Calculated properties

MnPd4 (space group I4/m), (001) surface
functional: r²SCAN
workfunction: 4.7 eV

tetragonal Co6GeSi (space group P4/mmm, tetragonal), (112) surface plane
functional: r²SCAN
workfunction: 4.9 eV

tetragonal Ni3Ga2Al2 (space group I4/mmm, tetragonal), (001) surface plane, non-spin-polarized
functional: r²SCAN
workfunction: 4.1 eV

rhombohedral CaGdO2 (space group R-3m, rhombohedral), (0001) surface plane
functional: r²SCAN
workfunction: 3.5 eV

trigonal CoNi2 (space group P-3m1, trigonal), (0001) surface plane
functional: r²SCAN
workfunction: 4.8 eV

trigonal Ni2In3 (space group P-3m1, trigonal), (11-20) surface plane, non-spin-polarized
functional: r²SCAN
workfunction: 4.5 eV

rhombohedral La2Ni3 (space group R-3m, rhombohedral), (0001) surface plane
functional: r²SCAN
workfunction: 2.6 eV

orthorhombic CaPtAl (space group Pnma, orthorhombic), (101) surface plane
functional: r²SCAN
workfunction: 2.8 eV

CsTi2TaS6 (space group P63/mcm), (0001) surface
functional: r²SCAN
workfunction: 1.5 eV

monoclinic SnTe3 (space group C2/m, monoclinic), (20-1) surface plane
functional: r2SCAN+rVV10
workfunction: 4.6 eV

trigonal Al2TaS6 (space group P-31m, trigonal), (0001) surface plane
functional: r2SCAN+D4
workfunction: 6.7 eV

cubic Ni2Rh3Pt3 (space group Im-3m, cubic), (111) surface plane
functional: r²SCAN
workfunction: 5.1 eV

orthorhombic Mn2FeAl (space group Imm2, orthorhombic), (110) surface plane
functional: r²SCAN
workfunction: 4.2 eV

rhombohedral Mg5Rh4Hg2 (space group R-3m, rhombohedral), (11-20) surface plane
functional: r²SCAN
workfunction: 4.3 eV

orthorhombic Y5Ge4 (space group Cmce, orthorhombic), (010) surface plane
functional: r²SCAN
workfunction: 3.0 eV

tetragonal ScFe2Sn (space group I4/mmm, tetragonal), (112) surface plane
functional: r²SCAN
workfunction: 4.1 eV